Calculated properties

## F6 Li1 Mg2 Na1 (Amm2, orthorhombic)
PET-MAD-S 1.6 (machine-learned potential) results
remark: doubtful: the cell and its end members may not have kept one structure
formation energy referenced to the Cmcm phases of NaMgF3 and LiMgF3: 5.619 meV per atom